Crystal & Symmetry & Case & Theory & Remark & Result \\
\hline
Ge$_2$N$_2$O (010) surface & Cmc2$_1$ & 11.6 Å film & GGA-PBE & doubtful: it includes the strain energy of another functional's geometry & surface energy 1.44 J/m2 \\
AlGaCl$_{6}$ & #5 & isolated sheet, 1L & LDA & doubtful & hole mass (harmonic mean over directions) 1.042 m_e \\
wurtzite AlP (11$\bar{2}$0) surface & - & 11.7 Å film & HSE & - & ionization potential 6.26 eV \\
beta-MnO$_2$ & P4$_2$/mnm & - & GGA-PBEsol & not the ground state; doubtful & density of states within about 0.2 eV of the Fermi level 0.213 states/eV per atom; spin polarisation near the Fermi level 34.46 % \\
Al$_2$Ni & P$\bar{3}$m1 & - & MACE-MPA-0 (machine-learned potential) & - & volume 13.8 Å³/atom \\
Si$_2$Sn (110) surface & I4$_1$/amd & 3.5 Å film & r²SCAN & - & density of states within about 0.2 eV of the Fermi level 0.513 states/eV per atom \\
CoGeNiSi & Pmc2$_1$ & - & r²SCAN & - & formation energy -0.32 eV/atom \\
Ni (111) surface & - & 6.0 Å film & GGA-PBEsol & - & mean distance to the nearest neighbour 2.429 Å; distance between the film's outermost nuclei 3.947 Å; shortest distance between two atoms 2.429 Å \\
CoGeRuSi & - & slab cut parallel to the (100) plane, about 14 Å thick (on the ordered crystal's own axes), with Sn for the outermost Ge & GGA-PBEsol & - & computed band gap 0.00 eV \\
ZrTiO4 & Pmn21 & (100) surface, 7.8 Å film & HSE & - & ionization potential 8.42 eV \\
Cd$_2$HgSTe$_2$ & P3m1 & I$_{Te}$ (next to 1 Cd and 3 Hg), 1 in 8 & r²SCAN & - & computed widest gap near the Fermi level 0.214 eV; computed gap between filled and empty levels 0.000 eV \\
Si$_4$TaW & Cmmm & neutral V$_{Ta}$, 36-atom cell & r²SCAN & - & mean outward shift of the defect site's first shell of neighbours -0.077 Å; largest shift of a host atom 0.124 Å \\